DFT results

## Ag2AuSb4 (C2/m), +1% biaxial strain in the (001) plane, other dimensions held
r2SCAN+SOC results
remark: doubtful: a control may not isolate what it is meant to, or may not be quite as described
electronic density of states near the Fermi level (within about 0.2 eV): 0.485 states/eV per atom

## TiRu5Al4 (#123), under 10 GPa
MS-PBEl results
volume: 13.0 A^3/atom

## zincblende cadmium telluride (#216)
HSE06 results
calculated E_g^dir: 1.293 eV
measured: band gap = 1.44 eV (cubic, direct)

## FeMnPt4Ni4 (#99)
PET-OMat-S (machine-learned potential) results
remark: not the ground state
bulk modulus B: 235 GPa